At the r2SCAN+D4 level, chlorine nitrate in P2₁2₁2₁ shows a calculated density of 2.09 g/cm³ and an energy above the lowest-energy combination of other phases of 53 meV atom⁻¹.
According to DFT (PBE), CePt5Sb in R-3 has a calculated density of 15.59 g/cm³, an energy above the lowest-energy combination of other phases of -8 meV atom⁻¹, an atomisation energy per atom of 5.66 eV atom⁻¹ and a N(EF) of 0.73 per eV per atom.
According to DFT (r2SCAN), chalcopyrite magnesium silicon arsenide has a calculated density of 3.59 g/cm³, an energy above the lowest-energy combination of other phases of -21 meV atom⁻¹ and an atomisation energy per atom of 3.45 eV atom⁻¹.
At the r2SCAN+U level, Sr2FeRuO6 in C2/m shows a calculated density of 5.89 g/cm³ and an energy above the lowest-energy combination of other phases of -60 meV atom⁻¹.
According to r2SCAN+rVV10, Ba₂MgAs₂O₆ in R-3m has a calculated density of 5.50 g/cm³, an energy above the lowest-energy combination of other phases of 72 meV atom⁻¹ and an atomisation energy per atom of 5.11 eV atom⁻¹.
According to DFT (r2SCAN), ZnThTa₂O₈ in P2 has a calculated density of 8.58 g/cm³ and an atomisation energy per atom of 6.92 eV atom⁻¹.
At the r2SCAN+D3 level, Na₂(OH)₂·H₂O in Cm shows a calculated density of 2.13 g/cm³.
According to r2SCAN+U, MnCrO₂(OH)₂ in Pc has a calculated density of 3.88 g/cm³.